reaction of Sn(CH₃)(OH)₂-OSn(OH)₂CH₃ with HF₂⁻ in water breaking the Sn-O bond (cluster model of a tin-oxo resist) (microsolvated by 3 additional H2O, etchant at 1 M, associative route (new group binds the metal first), not the lowest identified) was studied in ωB97M-V/C-PCM//B3LYP-D4 (remark: this method missed its lab check; the metal has fewer neighbors than in many solids, so may react far more easily than its film; the metal may hold too few waters; ωB97M-V's barriers on metals are below measured ones; forms with a further bridge, which can be much lower, were left out), where its Δ‡G at 25 °C (greatest increase from the reactants or any preceding local minimum) equals 34.0 kJ mol⁻¹. Within r2SCAN-D4/SMD//B3LYP-D4, the aqueous cleavage of the Ge-Ge bond of GeH3-GeH3 (a cluster model of germanium) by HF2⁻ with NH4⁺ (3 extra explicit H2O, preassociated etchant at 1 mol/L, alternative to the lowest path found, direct route, no adduct) (remark: this method missed its lab check; rough, as a constrained structure stands in for a saddle; ωB97M-V's barriers for Ge and SiGe are far above those from measured etch rates) is found to have a Δ‡G at 25 °C (greatest increase from the reactants or any preceding local minimum) of 148.2 kJ mol⁻¹. Within PBE0-D3(BJ)/SMD//B3LYP-D4, the Sn–O bond-breaking reaction between HF₂⁻ and SnF₃-OSi(OH)₃ (tin silicate in the cluster approximation) under aqueous conditions (with 3 extra explicit water molecules and 1 M etchant, route where the new group first attaches to the metal) (remark: this method missed its lab check; the metal has fewer neighbors than in many solids, so may react far more easily than its film; the metal may hold too few waters; ωB97M-V's barriers on metals are below measured ones; forms with a further bridge, which can be much lower, were left out) is found to have a Δ‡G at 25 °C (greatest increase from the reactants or any preceding local minimum) of 61.6 kJ mol⁻¹ and a log10(k_Eyring/s⁻¹) per bond at 25 °C with 1 mol/L etchant of 2.0. Within LC-ωPBE-D3(BJ)/SMD//B3LYP-D4, the aqueous cleavage of the Ge-Si bond of GeH2(OH)-SiH3 (a cluster model of SiGe) by HF2⁻ with NH4⁺ (3 further explicit waters, etchant at 1 mol/L, its parts already together, an alternative to the lowest path found, associative path) (remark: this method missed its lab check; rough, as a constrained structure stands in for a saddle; ωB97M-V's barriers for Ge and SiGe are far above those from measured etch rates) is found to have a Δ‡G at 25 °C (greatest increase from the reactants or any preceding local minimum) of 162.3 kJ mol⁻¹. Within PBE0-D3(BJ)/SMD//B3LYP-D4, Ge–O bond cleavage by aqueous F⁻ in Ge(OH)₃-OSiH₃ (a cluster model of SiGe oxide) (with 2 extra explicit water molecules and 1 M etchant, via an associative route) (remark: this method missed its lab check) is found to have a Δ‡G at 25 °C (greatest increase from the reactants or any preceding local minimum) of 47.0 kJ mol⁻¹ and a log10(k_Eyring/s⁻¹) per bond at 25 °C with 1 mol/L etchant of 4.6. the aqueous cleavage of the B-O bond of BF2-OSi(OH)3 (a cluster model of borosilicate glass) by two HF (3 further explicit waters, etchant at 1 mol/L, its parts already together, an alternative to the lowest path found, associative path) was studied in ωB97M-V/SMD//B3LYP-D4 (remark: this method missed its lab check; rough, as a constrained structure stands in for a saddle), where its Δ‡G at 25 °C (greatest increase from the reactants or any preceding local minimum) equals 80.0 kJ mol⁻¹. Within DLPNO-CCSD(T)/CBS//B3LYP-D4 plus ωB97M-V/SMD solvation, the Si–H bond-breaking reaction of the model silicon cluster Si(SiH₃)₃-H with HF₂⁻ in water (no further explicit waters, etchant at 1 mol/L, associative path) (remark: this method missed its lab check; with so few waters the barrier may be far off) is found to have a Δ‡G at 25 °C (greatest increase from the reactants or any preceding local minimum) of 87.7 kJ mol⁻¹ and a log10(k_Eyring/s⁻¹) per bond at 25 °C with 1 mol/L etchant of -2.6. Within DLPNO-CCSD(T)/CBS//B3LYP-D4 plus ωB97M-V/SMD solvation, the aqueous reaction of H₃PO₄ with Si(NH₂)₃–NH₂ (a molecular model of silicon nitride) to cleave the Si–N linkage (no additional explicit waters, 1 M etchant, associative alternative to the lowest path found) (remark: this method missed its lab check; ωB97M-V's Si-N barriers are far below those from measured etch rates) is found to have a Δ‡G at 25 °C (greatest increase from the reactants or any preceding local minimum) of 36.1 kJ mol⁻¹. Within ωB97M-V/C-PCM//B3LYP-D4, the attack of the F⁻ ion on Si(SiH₃)₃–Br (a cluster mimicking halogen-etched silicon) with Si–Br bond cleavage under aqueous conditions (with 6 extra explicit water molecules and 1 M etchant, via an associative route) (remark: this method missed its lab check; rough, as its top isn't a saddle) is found to have a Δ‡G at 25 °C (greatest increase from the reactants or any preceding local minimum) of 32.2 kJ mol⁻¹ and a log10(k_Eyring/s⁻¹) per bond at 25 °C with 1 mol/L etchant of 7.1. Within ωB97M-V/SMD//B3LYP-D4, Si–N bond cleavage by aqueous HF₂⁻ in the silicon nitride cluster model Si(NH₂)₂(OH)-NHSiH₃ (no additional explicit waters, 1 M etchant, associative alternative to the lowest path found) (remark: this method missed its lab check; with so few waters the barrier may be far off; ωB97M-V's Si-N barriers are far below those from measured etch rates) is found to have a Δ‡G at 25 °C (greatest increase from the reactants or any preceding local minimum) of 91.1 kJ mol⁻¹. Within ωB97M-V/C-PCM//B3LYP-D4, the aqueous Zr(OH)₂F-OZr(OH)₃ + HF + H₃O⁺ reaction (Zr–O cleavage, ZrO₂ cluster model) (pathway with the new ligand coordinating to the metal first, 3 additional explicit waters, preformed etchant complex at 1 mol/L) (remark: this method missed its lab check; the metal has fewer neighbors than in many solids, so may react far more easily than its film; the metal may hold too few waters; ωB97M-V's barriers on metals are below measured ones; forms with a further bridge, which can be much lower, were left out) is found to have a Δ‡G at 25 °C (greatest increase from the reactants or any preceding local minimum) of 48.0 kJ mol⁻¹ and a log₁₀(k_TST/s⁻¹) per bond (25 °C, [preassociated etchant] = 1 M) of 4.4. the aqueous Si(OH)₃-Ge(GeH₃)₃ + OH⁻ reaction (Si–Ge cleavage, SiGe cluster model) (with 3 extra explicit water molecules and 1 M etchant, via an associative route) was studied in ωB97M-V/SMD//B3LYP-D4 (remark: this method missed its lab check; ωB97M-V's barriers for Ge and SiGe are far above those from measured etch rates), where its Δ‡G at 25 °C (greatest increase from the reactants or any preceding local minimum) equals 52.4 kJ mol⁻¹, its log10(k_Eyring/s⁻¹) per bond at 25 °C with 1 mol/L etchant equals 3.6 and its log k2 (Eyring, per bond, k2 in M⁻¹ s⁻¹, 25 °C, infinite dilution) equals 6.7.